We ran r2SCAN on Zn₄SSe₂Te (space group I-42m) (uniaxial [001] strain of -3%, laterally clamped) and found that its average nearest-neighbor distance ⟨d_NN⟩ is 2.387 Å, its min. Te–1NN distance is 2.589 Å and its maximum distance from Te to its first-shell neighbors is 2.589 Å.
We ran PBEsol on Zr8AgAuIn2 (space group C2/m) (+1% biaxial strain in the (001) plane) (remark: without LO-TO splitting) and found that its highest Γ-point phonon frequency is 214 cm-1.